First-principles data

1. polar orthorhombic (Pca21) Hf0.5Zr0.5O2 with C on 3.12% of the anion sites and compensating vacancies on 3.12% of the O sites, stress-free, one quasi-random Hf16Zr16C2O60 cell, single domain, axis 1 the long one and 3 along the polarization as counted from fluorite: r2SCAN+rVV10 (remark: not checked against measurements) piezoelectric constant e<sub>33</sub> -0.80 C m⁻², piezoelectric constant e<sub>31</sub> -0.88 C m⁻², piezoelectric constant e<sub>32</sub> -1.12 C m⁻², piezoelectric constant e<sub>15</sub> -0.03 C m⁻², piezoelectric constant e<sub>24</sub> 0.85 C m⁻²
2. HfO<sub>2</sub>:(Sr,Nb) in the polar Pca2₁ phase, on 6.25% and 12.5% of cation sites respectively, mechanically free, single Hf<sub>26</sub>Nb<sub>4</sub>Sr<sub>2</sub>O<sub>64</sub> SQS, monodomain, long axis as 1, polarization as 3, sign of P taken from the fluorite reference: PBEsol (remark: not checked against measurements) piezoelectric constant e<sub>33</sub> -1.13 C m⁻², piezoelectric constant e<sub>31</sub> -2.11 C m⁻², piezoelectric constant e<sub>32</sub> -1.72 C m⁻², piezoelectric constant e<sub>15</sub> -0.17 C m⁻², piezoelectric constant e<sub>24</sub> 0.88 C m⁻²
3. ZrO<sub>2</sub>:(Mg,Ta) in the polar Pca2₁ phase, on 6.25% and 12.5% of cation sites respectively, mechanically free, single Zr<sub>26</sub>Ta<sub>4</sub>Mg<sub>2</sub>O<sub>64</sub> SQS, monodomain, long axis as 1, polarization as 3, sign of P taken from the fluorite reference: HSE06 (remark: not checked against measurements) piezoelectric constant e<sub>33</sub> -1.59 C m⁻², piezoelectric constant e<sub>31</sub> -2.71 C m⁻², piezoelectric constant e<sub>32</sub> -1.91 C m⁻², piezoelectric constant e<sub>15</sub> -0.40 C m⁻², piezoelectric constant e<sub>24</sub> 0.62 C m⁻²
4. polar o-HfO<sub>2</sub> co-doped with cation-site La (12.5%) and anion-site F (6.25%), mechanically free, single Hf<sub>28</sub>La<sub>4</sub>O<sub>60</sub>F<sub>4</sub> SQS, monodomain, long axis as 1, polarization as 3, sign of P taken from the fluorite reference: PBEsol (remark: not checked against measurements) piezoelectric constant e<sub>33</sub> -1.05 C m⁻², piezoelectric constant e<sub>31</sub> -1.45 C m⁻², piezoelectric constant e<sub>32</sub> -1.07 C m⁻², piezoelectric constant e<sub>15</sub> -0.17 C m⁻², piezoelectric constant e<sub>24</sub> 0.58 C m⁻²